amorphous ternary oxide containing indium and gallium in a mole ratio of 1 to 2, O atom (of those within 4 Å) whose 1s level changes most at interstitial H (charge -1) | HSE06 on r2SCAN geometries (remark: such values missed their lab check; a learned potential made the glass; some sites include a lasting rearrangement of the glass; most sites probably have a lower form) | mean magnitude of the ¹⁷O quadrupolar coupling constant C_Q over the 4 sites coordinated by 2 In and 2 Ga: 2.65 MHz | mean magnitude of the ¹⁷O quadrupolar coupling constant C_Q over the 13 sites coordinated by 1 In and 2 Ga: 5.08 MHz